Computed values

TiCo<sub>6</sub>P<sub>4</sub> (P-6m2, no. 187)
functional: vdW-DF-cx
density of states within about 0.4 eV of the Fermi level: 0.798 states/eV per atom

Y<sub>3</sub>Ag<sub>2</sub>Al (P-3m1, no. 164)
functional: MS-B86bl
density of states within about 0.4 eV of the Fermi level: 0.723 states/eV per atom

tetragonal FeNbPd14 (P4/mmm), neutral V_Pd defect (site 3 of 5), 32-atom cell
functional: r²SCAN+rVV10
density of states within about 0.4 eV of the Fermi level: 0.921 states/eV per atom
spin polarisation near the Fermi level: -14.57 %
largest spin moment on one atom: 3.600 μB

Ta<sub>2</sub>W<sub>2</sub>Se<sub>7</sub>Te (Pm, no. 6), point defect Te<sub>Ta</sub> (q = 0) (next to 6 Se), simulation box of 24 atoms
functional: DFT (r2SCAN)
density of states within about 0.4 eV of the Fermi level: 0.389 states/eV per atom

TiVS<sub>3</sub> (P2<sub>1</sub>/m, no. 11), point defect Sb<sub>S</sub> (4-fold site), on 1 of 18 sublattice sites
functional: BEEF-vdW
density of states within about 0.4 eV of the Fermi level: 0.683 states/eV per atom

Mg<sub>6</sub>PtGa<sub>2</sub> (P31m, no. 157)
functional: hybrid DFT (HSE06)
density of states within about 0.4 eV of the Fermi level: 0.297 states/eV per atom

Mg<sub>2</sub>MnNi<sub>3</sub> (P6<sub>3</sub>/mmc, no. 194), point defect Mn<sub>Ni</sub> (q = 0), simulation box of 36 atoms
functional: DFT (PBEsol)
remark: doubtful
density of states within about 0.4 eV of the Fermi level: 0.648 states/eV per atom
spin polarisation near the Fermi level: 14.76 %
net spin moment of the cell: 17.46 μB
largest spin moment on one atom: 2.921 μB

Ba<sub>5</sub>As<sub>2</sub>P (Ama2, no. 40)
functional: DFT (PBEsol)
density of states within about 0.4 eV of the Fermi level: 0.428 states/eV per atom

Ca<sub>3</sub>Cu<sub>2</sub>Al<sub>7</sub> (C2/m, no. 12)
functional: hybrid DFT (HSE06)
density of states within about 0.4 eV of the Fermi level: 0.319 states/eV per atom

Si2CGe (Pmc21), neutral Ge-on-Si antisite (site 3 of 4), 32-atom cell
functional: HSE12s
density of states within about 0.4 eV of the Fermi level: 0.044 states/eV per atom

MgIr<sub>2</sub>In (P4/mmm, no. 123), point defect Mg<sub>Ir</sub> (q = 0), simulation box of 32 atoms
functional: hybrid DFT (HSE06)
density of states within about 0.4 eV of the Fermi level: 0.217 states/eV per atom

NbPt12Al3 (P4/mmm), neutral Al vacancy (site 2 of 2), 32-atom cell
functional: r²SCAN+SOC
density of states within about 0.4 eV of the Fermi level: 0.558 states/eV per atom

Cu4O3 (I41/amd), Cd substituting for Cu (4-fold site), 1 in 16
functional: v2-sregTM
density of states within about 0.4 eV of the Fermi level: 0.227 states/eV per atom
spin polarisation near the Fermi level: 5.22 %
net spin moment of the cell: 6.381 μB
largest spin moment on one atom: 0.557 μB

HfSnSe<sub>2</sub>Te<sub>2</sub> (P-3m1, no. 164), point defect Te<sub>Sn</sub> (q = 0), simulation box of 24 atoms
functional: MS-B86bl
density of states within about 0.4 eV of the Fermi level: 0.170 states/eV per atom

Zr<sub>2</sub>IrCo<sub>3</sub> (R-3m, no. 166), point defect Va<sub>Ir</sub> (q = 0), simulation box of 24 atoms
functional: EV93
density of states within about 0.4 eV of the Fermi level: 1.234 states/eV per atom
spin polarisation near the Fermi level: -25.95 %
net spin moment of the cell: 7.652 μB
largest spin moment on one atom: 0.967 μB

La2Ni2GeSi (P-6m2), neutral Ge vacancy, 24-atom cell
functional: hybrid DFT (HSE06)
density of states within about 0.4 eV of the Fermi level: 0.580 states/eV per atom